Computed values

polar orthorhombic (Pca21) HfO2 with Ce on 12.5% of the cation sites, (001)-oriented film at +2% biaxial strain, single Hf28Ce4O64 special quasirandom structure, lowest unconstrained polarization-switching path found for 32 formula units
functional: HSE06 on r²SCAN+rVV10 geometries
remark: not checked against measurements; the path passes a structure below both polar states
ferroelectric switching barrier: 8.6 meV per formula unit

Sn diffusion along the coincidence interface of Mo(110) with Ti-terminated TiN(111), lattices matched 14:13 by surface cells, in-plane rotation 0.8°, TiN lattice strained to fit by 0.2% and -2.7%
functional: RPBE
remark: the same calculation in r2SCAN missed its lab check; an idealized interface
activation energy Q for diffusion parallel to [-111], incl. any defect formation: 3.60 eV
activation energy Q for diffusion parallel to [1-12], incl. any defect formation: 3.60 eV
activation energy difference relative to bulk diffusion, along the easiest direction: -0.12 eV
activation energy in the easiest direction minus the bulk value, plus the segregation energy: -0.82 eV